First-principles data

Formula; Symmetry; Theory; Calculated band gap [eV]
Mo2SnSe2Te4; No. 156; SCAN+rVV10; 0.00